Simulation summary

LDA run on wurtzite GaN with Sc on 29.2% of the cation sites, stress-free, one quasi-random Ga34Sc14N48 cell (remark: not checked against measurements) finished: vL along c at constant D = 7.20 km s⁻¹
r2SCAN run on surface V_Al on OsAl(111) (CsCl prototype, Al termination), ideal cut, lowest-energy termination (remark: this method missed its lab check on pure metals' adatoms; its lowest form is Os vacancy plus Os on Al's site; this ideal face wouldn't be stable in equilibrium; uses lower magnetic states in which it wasn't relaxed) finished: Em = 2.00 eV, migration barrier counted from the lowest metastable state on its path = 1.02 eV
r2SCAN run on amorphous WN with one W atom replaced by Nb, mean over sites (remark: not checked against measurements; a learned potential made the glass; sites were chosen for an easy hop of the host's atom) finished: impurity–vacancy binding energy with a neighboring V_W (positive values mean attraction) = -0.11 eV, energy barrier for hopping into an adjacent W vacancy = 0.86 eV, ΔQ relative to W self-diffusion (ΔEm − Eb, vacancy mechanism, Eb > 0 for attraction) = -0.24 eV
r2SCAN run on amorphous 1:4:1 indium-gallium-zinc oxide, O atom (bonded to 1 In and 2 Ga; 2.79 Å from the defect) at an O vacancy (charge +2; the missing O was bonded to 1 In and 2 Ga; nearest metals In at 2.2 Å, Ga at 2.7 Å, Ga at 2.8 Å, In at 3.3 Å and Ga at 3.5 Å) (remark: such values missed their lab check; a learned potential made the glass; the sign means little, as η is near 1) finished: ¹⁷O quadrupole coupling constant (C_Q) = -5.03 MHz, quadrupolar asymmetry = 0.97
PBEsol on HSE06 geometries run on monoclinic HfO2 [P21/c], C on O's site, charge -1, spin 1/2, on the O site with 4 Hf at a mean 2.20 Å, about C1 symmetry, nucleus: O with 3 Hf at 2.04 to 2.15 Å, 2.91 Å from the atom with the most spin (remark: this charge is never the stable one) finished: isotropic part of the ¹⁷O hyperfine tensor = -6.82 MHz, anisotropic part b of the ¹⁷O hyperfine interaction (A∥ = a_iso + 2b) = -4.57 MHz, CQ(¹⁷O) = -0.57 MHz, integrated spin magnetization in the atom's Voronoi volume = 0.031 electrons
r2SCAN+rVV10 run on bare RuAl(110), Br atom (bonded to 2 Ru of the surface) of reacted SiBr4 (split into BrSi (on Ru), 2 × Br (on Al and Ru) and Br (on Ru)), coverage 1.00 per nm² (remark: other products may be lower) finished: min. Br-Ru bond length (to surface) = 2.51 Å, maximum Br–Ru bond distance to the substrate = 2.57 Å, height above the topmost non-hydrogen atom of the adsorbate-free surface = 2.2 Å
r2SCAN+rVV10 run on the MnP-type NiSi(010) / one sheet of graphene / MnP-type NiSi(010) junction, listed from the bottom up, matched at 3:16:3 surface cells, strained by up to 1.9%, each crystal's close-packed rows turned from the last one's by 10° then 10°, taking the sheet's zigzag rows (remark: an idealized interface; a lower structure may exist) finished: net Bader charge per unit area of the lower NiSi = 2.6 e/nm², net Bader charge per area of the graphene = -5.4 e/nm², net Bader charge per area of the upper NiSi = 2.8 e/nm²
r2SCAN run on an extra Cu atom in amorphous Ru50Ti50, relaxed from the largest voids, mean over sites (remark: a learned potential made the glass) finished: q_Bader(Cu) at the lowest-barrier saddle point = -0.69 e, volume enclosed by the zero-flux surfaces around Cu at the lowest-barrier hop's saddle point = 15.0 Å³, magnetic moment of Cu at the saddle point of the jump with the lowest migration barrier = 0.0 μ_B, shortest interatomic distance to Cu at the saddle point of the minimum-barrier jump = 2.35 Å
r2SCAN+rVV10 run on single Li atom on freestanding 1H-phase WSe2 monolayer with two Se vacancies on opposite faces at nearest sites, at the transition state for passing through (remark: the path crosses beside the opening) finished: ΔE_def(sheet) = 1.80 eV
r2SCAN+rVV10 run on anatase TiO2 with 1 Ca for Ti and 1 O vacancy in 12 formula units, lowest arrangement found, stress-free, space group Cm (remark: not checked against measurements) finished: mean bond distance around Ti = 1.929 Å, CN_eff(Ti) = 5.6, mean bond distance around Ca = 2.252 Å, CN_eff(Ca) = 5.5
r2SCAN + T-matrix and Boltzmann transport run on wurtzite GaN [P63mc], Pb on Ga's site, charge +1, no free-carrier scattering, 1e20 defects/cm³, 300 K, relaxation-time approximation (remark: this method missed its lab check on dopants that give free carriers; the defect's scattering is probably a little low) finished: phonon frequency at 50% thermal conductivity accumulation = 3.4 THz, Λph at 50% cumulative κph = 160 nm
rev-vdW-DF2 run on Si-terminated TiSi(210) (lattice constants b < c < a) with adsorbed SiBr2 (remark: this method missed its lab check on binding energies) finished: ΔG_ads (harmonic approximation, 200 °C, 10 Pa) = -1.38 eV, ΔG_ads (harmonic approximation, 300 °C, 10 Pa) = -1.12 eV, ΔG_ads (harmonic approximation, 400 °C, 10 Pa) = -0.86 eV